[HSE] monoclinic HfO2 (P21/c), B on Hf's site, charge 0, spin 1/2, about C1 symmetry, nucleus: Hf with 7 O at 2.02 to 2.35 Å, 2.11 Å from the atom with the most spin (remark: the isotropic part lacks core polarization): isotropic ¹⁷⁷Hf hyperfine coupling a = -33.6 MHz, axial ¹⁷⁷Hf hyperfine coupling b (A∥ = a + 2b) = 1.03 MHz
[PBEsol on HSE06 geometries] ordered Hf₀.₅Zr₀.₅O₂ (Pc, No. 7), defect pair of hydrogen in an interstitial position and hydrogen in an interstitial position, polar orthorhombic phase, Hf and Zr in alternate (001) planes, charge -1, spin 1/2, about C1 symmetry, nucleus: Hf with 7 O at 2.06 to 2.24 Å, 6.36 Å from the atom with the most spin, mean of 2 alike (remark: hardly checked against measurements for such a metal; this charge is never the stable one; the isotropic part lacks core polarization): isotropic ¹⁷⁷Hf hyperfine coupling a = 18.3 MHz, axial ¹⁷⁷Hf hyperfine coupling b (A∥ = a + 2b) = 0.56 MHz
[PBEsol on HSE06 geometries] hafnon (hafnium silicate), oxygen vacancy defect, charge +1, spin 1/2, about Cs symmetry, nucleus: Hf with 8 O at 2.09 to 2.27 Å, 3.65 Å from the atom with the most spin (remark: this charge is never the stable one; the isotropic part lacks core polarization): isotropic ¹⁷⁷Hf hyperfine coupling a = 25.8 MHz, axial ¹⁷⁷Hf hyperfine coupling b (A∥ = a + 2b) = 2.18 MHz